How well do first-principles methods describe Cs2SnCl2I2 (I4/mmm)?

Lattice constant c. Calculations give 19.31 Å with DFT-HSE06 and 19.11 Å with DFT-r2SCAN. Measurements give 18.898 Å (single crystal, 293 K, single-crystal X-ray diffraction).

Band gap. Calculations give 1.61 eV with TM, 2.11 eV with HISS+SOC, 1.79 eV with r2SCAN+rVV10, 1.77 eV with DFT-r2SCAN, 2.09 eV with HSE12s, 1.52 eV with PBEsol+D3, 1.17 eV with DFT (LDA), 2.17 eV with DFT-HSE06, 1.65 eV with TPSS, 1.32 eV with DFT-PBEsol, 2.48 eV with TASK, 1.51 eV with WC and 2.30 eV with B1WC. Measurements give 2.62 eV (optical gap, powder, diffuse reflectance).

Lattice constant a. Calculations give 5.61 Å with DFT-r2SCAN and 5.64 Å with DFT-HSE06. In the lab it is 5.59 Å (single crystal, 293 K, single-crystal X-ray diffraction).